Simulation summary

When Ca$_{4}$Ga$_{2}$Al(10$\bar{1}$1) (R$\bar{3}$m) (8.7 Å slab) is calculated with DFT (PBEsol), the density of states within about 0.2 eV of the Fermi level is 1.216 states/eV per atom.